Simulation summary

Formula, System, Functional, Remark, Result
amorphous phase of In-Ga-Zn-O with 1:1:2 cation stoichiometry, "O atom (bonded to 2 In and 2 Zn; 3.20 Å from the defect) at interstitial H (charge +1; as a hydroxyl; nearest metals Zn at 2.5 Å, Zn at 2.6 Å, Zn at 2.6 Å, Zn at 2.9 Å and Zn at 3.0 Å)", LAK on r2SCAN geometries, such values missed their lab check; a learned potential made the glass; includes a lasting rearrangement of the glass, ¹⁷O quadrupolar coupling constant C_Q 2.08 MHz
a-GaZnO (Ga:Zn = 2:1), "O atom (bonded to 1 Ga and 2 Zn at 1.87 to 1.93 Å), defect-free, quenched sample 2", LAK on r2SCAN geometries, such values missed their lab check; a learned potential made the glass, ¹⁷O quadrupolar coupling constant C_Q 4.39 MHz
InGaZnO4 (amorphous), "O atom (bonded to 3 In and 1 Zn; 3.75 Å from the defect) at interstitial H (charge +1; as a hydroxyl; nearest metals In at 2.5 Å, Ga at 2.6 Å, Ga at 2.7 Å, Zn at 2.7 Å and In at 3.0 Å)", LAK on r2SCAN geometries, such values missed their lab check; a learned potential made the glass, ¹⁷O quadrupolar coupling constant C_Q 1.89 MHz
amorphous In-Ga-Zn oxide (In:Ga:Zn = 2:1:1), "O atom (bonded to 3 In; 3.83 Å from the defect) at interstitial H (charge -1; as a hydroxyl; nearest metals In at 2.5 Å, In at 2.7 Å, Zn at 2.7 Å, In at 2.8 Å and Ga at 3.0 Å)", HSE06 on r2SCAN geometries, "such values missed their lab check; a learned potential made the glass; metals trap two of the electrons, and in HSE06 such forms are almost never as stable as charge +1; includes a lasting rearrangement of the glass", ¹⁷O quadrupolar coupling constant C_Q 5.19 MHz
amorphous phase of In-Ga-Zn-O with 4:2:3 cation stoichiometry, "O atom (bonded to 1 Ga and 2 Zn; 2.92 Å from the defect) at interstitial H (charge -1; as a hydroxyl; nearest metals Zn at 2.5 Å, Zn at 2.5 Å, In at 2.6 Å, In at 2.9 Å and In at 3.0 Å)", r²SCAN, "such values missed their lab check; a learned potential made the glass; it may ionize in a larger cell; metals trap two of the electrons, and in HSE06 such forms are almost never as stable as charge +1", ¹⁷O quadrupolar coupling constant C_Q 4.67 MHz; EFG asymmetry parameter η 0.23
a-GaZnO (Ga:Zn = 1:2), "O atom (bonded to 1 Ga and 2 Zn; 2.95 Å from the defect) at interstitial H (charge +1; as a hydroxyl; nearest metals Zn at 2.3 Å, Ga at 2.4 Å, Ga at 2.8 Å, Zn at 3.0 Å and Zn at 3.1 Å)", LAK on r2SCAN geometries, such values missed their lab check; a learned potential made the glass; includes a lasting rearrangement of the glass, ¹⁷O quadrupolar coupling constant C_Q 4.32 MHz
amorphous In-Zn oxide (In:Zn = 1:1), "O atom (bonded to 3 In; 2.67 Å from the defect) at interstitial H (charge +1; as a hydroxyl; nearest metals Zn at 2.4 Å, Zn at 2.6 Å, In at 2.6 Å, In at 2.8 Å and In at 3.0 Å)", r²SCAN, such values missed their lab check; a learned potential made the glass, ¹⁷O quadrupolar coupling constant C_Q 5.17 MHz; EFG asymmetry parameter η 0.17
a-InZnO (In:Zn = 1:3), "O atom (bonded to 1 In and 3 Zn at 1.94 to 2.18 Å), defect-free, quenched sample 1", r2SCAN with semicore states, such values missed their lab check; a learned potential made the glass, ¹⁷O quadrupolar coupling constant C_Q 3.30 MHz
amorphous phase of In-Ga-Zn-O with 1:3:2 cation stoichiometry, "O atom (bonded to 3 Ga; 2.85 Å from the defect) at an O vacancy (charge +2; the missing O was bonded to 1 In and 3 Ga; nearest metals Ga at 2.2 Å, In at 2.3 Å, Ga at 2.5 Å, Ga at 2.6 Å and Ga at 3.0 Å)", LAK on r2SCAN geometries, such values missed their lab check; a learned potential made the glass, ¹⁷O quadrupolar coupling constant C_Q 5.69 MHz
amorphous phase of In-Ga-Zn-O with 1:2:1 cation stoichiometry, "O atom (bonded to 1 In, 2 Ga and 1 Zn; 2.91 Å from the defect) at an O vacancy holding one H (charge +1; as H on metal; the missing O was bonded to 3 Ga; nearest metals Ga at 1.7 Å, Ga at 2.7 Å, Zn at 3.2 Å, Ga at 3.3 Å and Zn at 3.5 Å)", HSE06 on r2SCAN geometries, such values missed their lab check; a learned potential made the glass, ¹⁷O quadrupolar coupling constant C_Q -2.52 MHz
amorphous phase of In-Ga-Zn-O with 4:1:1 cation stoichiometry, "O atom (neighbours Ga at 1.93 Å (which has 5 O), In at 2.12 Å (6 O), In at 2.27 Å (6 O), In at 2.58 Å (6 O); 2.44 Å from the defect) at interstitial H (charge -1; as H on metal; nearest metals In at 1.9 Å, In at 2.2 Å, In at 2.5 Å, In at 2.6 Å and Zn at 3.2 Å)", LAK on r2SCAN geometries, such values missed their lab check; a learned potential made the glass; usually not the lowest form at this charge; includes a lasting rearrangement of the glass, ¹⁷O quadrupolar coupling constant C_Q -2.23 MHz; EFG asymmetry parameter η 0.43
amorphous phase of In-Ga-Zn-O with 5:1:6 cation stoichiometry, "O atom (of a hydroxyl; neighbours In at 2.16 Å (which has 6 O), Zn at 2.16 Å (5 O), Zn at 2.18 Å (5 O); H at 0.966 Å; 0.97 Å from the defect) at interstitial H (charge +1; as a hydroxyl; nearest metals Zn at 2.6 Å, Zn at 2.6 Å, In at 2.6 Å, Zn at 2.8 Å and Zn at 2.8 Å)", LAK on r2SCAN geometries, such values missed their lab check; a learned potential made the glass; includes a lasting rearrangement of the glass, ¹⁷O quadrupolar coupling constant C_Q -7.37 MHz; EFG asymmetry parameter η 0.55